First-principles data

compound & system & functional & remark & result \\
\hline
the reaction AlH(dmap)* → AlH* + dmap* on Al/Cu-terminated η2-CuAl(001) (axes b < c < a) & dmap: 1-dimethylamino-2-propoxide & harmonic transition-state theory on RPBE//rev-vdW-DF2 & - & base-10 logarithm of the forward reaction rate constant in s⁻¹ at 200 °C -1.5; base-10 logarithm of the forward reaction rate constant in s⁻¹ at 300 °C 1.0; base-10 logarithm of the forward reaction rate constant in s⁻¹ at 400 °C 2.8; base-10 logarithm of the per-site reverse rate constant in s⁻¹ at 300 °C and unit coverages 5.1 \\
H$_2$O* → OH* + H* on Ir(111) with 1.9 hfac ligands per nm² preadsorbed & 1.61 nm² cell, hfac: hexafluoroacetylacetonate & harmonic transition-state theory on r²SCAN+rVV10//rev-vdW-DF2 & the same calculation in rev-vdW-DF2 missed its lab check on clean surfaces' barriers; the layer rearranges into a higher form than its reference, and a lower one may exist & base-10 logarithm of the forward reaction rate constant in s⁻¹ at 200 °C 2.3; base-10 logarithm of the forward reaction rate constant in s⁻¹ at 300 °C 4.2; base-10 logarithm of the forward reaction rate constant in s⁻¹ at 400 °C 5.5; base-10 logarithm of the per-site reverse rate constant in s⁻¹ at 300 °C and unit coverages 7.9 \\
reaction Ru(CH2CHCHCH2)(PhEt)* → Ru(CH2CHCHCH2)* + PhEt* on Ru(0001) precovered with 7.5 H per nm² & 1.59 nm² cell, PhEt: ethylbenzene & harmonic transition-state theory on r²SCAN+rVV10//rev-vdW-DF2 & the same calculation in rev-vdW-DF2 missed its lab check on clean surfaces' barriers; a bond is so stretched that an adsorbate may be little more than its pieces; may be too fast, as any rise to the separated fragments isn't counted & base-10 logarithm of the forward reaction rate constant in s⁻¹ at 200 °C 12.6; base-10 logarithm of the forward reaction rate constant in s⁻¹ at 300 °C 12.6; base-10 logarithm of the forward reaction rate constant in s⁻¹ at 400 °C 12.7 \\
bond-breaking step COOH* → CO$_2$* + hydrogen adatom on rhodium (211) with a preadsorbed CO density of 5.6 nm⁻² & A = 1.07 nm² & harmonic transition-state theory on r²SCAN+rVV10//rev-vdW-DF2 & the same calculation in rev-vdW-DF2 missed its lab check on clean surfaces' barriers; the barrier may be too high, as the path starts above the reactants' lowest state; the slab's lower magnetic state isn't used & base-10 logarithm of the forward reaction rate constant in s⁻¹ at 200 °C 4.7; base-10 logarithm of the forward reaction rate constant in s⁻¹ at 300 °C 6.2; base-10 logarithm of the forward reaction rate constant in s⁻¹ at 400 °C 7.2; base-10 logarithm of the per-site reverse rate constant in s⁻¹ at 300 °C and unit coverages 4.1 \\
bond-breaking step CH$_3$CH$_2$OH* → CH$_3$CH$_2$O* + hydrogen adatom on molybdenum (110) with a preadsorbed N(CH$_3$)$_2$ density of 4.5 nm⁻² & A = 1.12 nm² & harmonic transition-state theory on optB88-vdW//rev-vdW-DF2 & the same calculation in rev-vdW-DF2 missed its lab check on clean surfaces' barriers; the layer rearranges into a higher form than its reference, and a lower one may exist & base-10 logarithm of the forward reaction rate constant in s⁻¹ at 200 °C 10.6; base-10 logarithm of the forward reaction rate constant in s⁻¹ at 300 °C 10.8; base-10 logarithm of the forward reaction rate constant in s⁻¹ at 400 °C 11.0; base-10 logarithm of the per-site reverse rate constant in s⁻¹ at 300 °C and unit coverages -1.8 \\
the reaction Al(CH3)ClF* → Al(CH3)Cl* + F* on Al-terminated D023-ZrAl3(110) & - & harmonic transition-state theory on optB88-vdW//rev-vdW-DF2 & the same calculation in rev-vdW-DF2 missed its lab check on barriers & base-10 logarithm of the forward reaction rate constant in s⁻¹ at 200 °C 7.9; base-10 logarithm of the forward reaction rate constant in s⁻¹ at 300 °C 8.8; base-10 logarithm of the forward reaction rate constant in s⁻¹ at 400 °C 9.5; base-10 logarithm of the per-site reverse rate constant in s⁻¹ at 300 °C and unit coverages 11.1; log10 of the reaction probability per incident gas molecule at 300 °C 0.0 \\